First-principles data

CsKAsH (P3m1); LDA (remark: doubtful: it relaxed to a cell whose proportions differ from the given one's by over 8%); enthalpy of formation: -0.49 eV per atom